Computed values

PbGa2Te4 (Cccm)
functional: r2SCAN+rVV10
net moment: 0.0 μB per atom

ScHfN2 (P63/mmc)
functional: r2SCAN+rVV10
volume: 11 Å³ per atom

AgAuS2 (C2/m)
functional: vdW-DF3-opt2
density: 7.58 g/cm³
energy above competing phases: -4 meV/atom

Li2TiSiO5 (P4/nmm)
functional: r2SCAN+rVV10
shear modulus: 70 GPa
Young's modulus: 176 GPa

Zr4PTe5(1 0 0) surface (C2/m)
functional: DFT (r2SCAN)
work function: 4.7 eV

SrNb4O6 (P4/mmm)
functional: DFT (r2SCAN)
bulk modulus: 203 GPa

tetragonal TlInSe2, neutral In vacancy, In-rich regime
functional: r2SCAN+rVV10
defect formation energy: 3.3 eV

ScMn2B2 (I4/mmm)
functional: DFT (r2SCAN)
density: 5.33 g/cm³
energy above competing phases: 53 meV/atom
cohesive energy: 5.06 eV/atom
states at Fermi level: 0.39 per eV per atom

Hf2ZrGe2 (P4/mbm)
functional: DFT (r2SCAN)
net moment: 0.0 μB per atom

SrRhCu (Imma)
functional: DFT (r2SCAN)
density: 7.60 g/cm³
energy above competing phases: 15 meV/atom
cohesive energy: 3.91 eV/atom
states at Fermi level: 0.63 per eV per atom

ZnNiP2O7 (P21/c)
functional: r2SCAN+U
energy of formation: -2.2 eV per atom

HfNb2C2 (Immm)
functional: the RPA on formation and cohesion (on r2SCAN's orbitals)
formation energy by the RPA: -0.73 eV per atom
cohesive energy by the RPA: 7.62 eV per atom

Sc5O7 (C2/m)
functional: the RPA on formation and cohesion (on r2SCAN's orbitals)
formation energy by the RPA: -3.68 eV per atom
cohesive energy by the RPA: 6.75 eV per atom

Ta4In (R-3m)
functional: DFT (r2SCAN)
energy of formation: 0.1 eV per atom

TiIrSi (Pnma), face: (1 0 0), rich: Si
functional: DFT (r2SCAN)
surface energy of the lowest termination of (100) at the Si-rich limit: 1.50 J/m²
work function of the lowest termination of (100) at the Si-rich limit: 4.95 eV

CdAl10O16 (R3m)
functional: DFT (r2SCAN)
bulk modulus: 208 GPa

cubic perovskite LaAlO3
functional: DFT (r2SCAN)
energy of formation: -3.6 eV per atom
experiment: La2Al2O6 (R-3c): formation enthalpy -3588 kJ/mol (298 K)

monoclinic GaAlO3
functional: r2SCAN+rVV10
bulk modulus: 197 GPa

Co2CuSnGe (Pmma)
functional: DFT-PBEsol
remark: the magnetic order is undecided
net moment: 0.1 μB per atom

MnGa11Se30 (P1)
functional: r2SCAN+rVV10
remark: the magnetic order is undecided
net moment: 0.1 μB per atom

InAlN2 (Pmc21), interstitial S
functional: r2SCAN, against HSE06's band edges
defect's donor level, below the conduction-band bottom: 1.31 eV
defect's deepest level, from the nearer band edge: 1.19 eV

Ta3Te2(0 0 1) surface (I4/mmm)
functional: vdW-DF-cx
work function: 3.9 eV

Rb2PtTe2 (Immm)
functional: r2SCAN+rVV10
energy of formation: -0.9 eV per atom

AlV2O4 (Fd-3m), face: (0 0 1)
functional: r2SCAN, with faces that a learned potential relaxed and DFT didn't
formation energy of a 5 nm particle, from slabs that a learned potential relaxed and DFT didn't: -2.668 eV per atom